Computed values

r²SCAN+rVV10 on rescaled rev-vdW-DF2 geometries predicts that Mg_Ir in IrSi(011) (Si-terminated, site depth 0.6 Å) (unit cell with b < a < c, Mg leaves the site during geometry optimization) (remark: the same calculation in rev-vdW-DF2 missed its lab check on pure metals) has a substitution energy (Mg taken from solid Mg, Ir returned to solid Ir) of 0.13 eV and a segregation energy (from the like site 3.5 Å deep, negative if this site is favored) of -0.49 eV.

RPBE on rescaled rev-vdW-DF2 geometries predicts that As substituting for one Al atom at a depth of 4.2 Å in Al/Ni-terminated NiAl(110) (remark: the same calculation in rev-vdW-DF2 missed its lab check on pure metals) has a substitution energy (As taken from gaseous AsH3 minus 3/2 H2, Al returned to solid Al) of 1.34 eV.

RPBE on r²SCAN geometries predicts that Ir on Ti's site in amorphous Ti47N33O20 (mean over sites) (remark: not checked against measurements; a learned potential made the glass) has a substitution energy (against bulk Ir and bulk Ti) of 3.54 eV.

BEEF-vdW on rescaled rev-vdW-DF2 geometries predicts that P_Cu in Cu(100) (site depth 1.8 Å) (remark: the same calculation in rev-vdW-DF2 missed its lab check on pure metals) has a substitution energy (P taken from gaseous PH3 minus 3/2 H2, Cu returned to solid Cu) of 0.18 eV and a segregation energy (from the like site 5.4 Å deep, negative if this site is favored) of 0.18 eV.

BEEF-vdW on rescaled rev-vdW-DF2 geometries predicts that F substituting for one Si atom at a depth of 3.4 Å in Si/Ti-terminated TiSi(210) (axes b < c < a) (remark: the same calculation in rev-vdW-DF2 missed its lab check on pure metals) has a substitution energy (F taken from gaseous HF minus ½ H2, Si returned to solid Si) of 1.37 eV and a segregation energy (from the like site 5.0 Å deep, negative if this site is favored) of -0.18 eV.

RPBE on r²SCAN geometries gives Rh at an W site in a-WN (averaged over the different sites) (remark: not checked against measurements; a learned potential made the glass) a substitution energy (against bulk Rh and bulk W) of 0.76 eV.

BEEF-vdW on rescaled rev-vdW-DF2 geometries predicts that S_Mo in Mo(100) (site depth 1.4 Å) (S moves off-site on relaxation) (remark: the same calculation in rev-vdW-DF2 missed its lab check on pure metals; metastable, as a structure with a displaced host atom lies over 1 eV lower) has a substitution energy (S taken from gaseous H2S minus H2, Mo returned to solid Mo) of 0.83 eV and a segregation energy (from the like site 4.6 Å deep, negative if this site is favored) of -1.01 eV.

BEEF-vdW on rescaled rev-vdW-DF2 geometries gives Ni_Al in Al3Sc(111) (top surface layer, Al/Sc-terminated) (Ni moves off-site on relaxation) (remark: the same calculation in rev-vdW-DF2 missed its lab check on pure metals) a substitution energy (Ni taken from ferromagnetic solid Ni, Al returned to solid Al) of 0.28 eV and a segregation energy (from the like site 4.9 Å deep, negative if this site is favored) of 0.31 eV.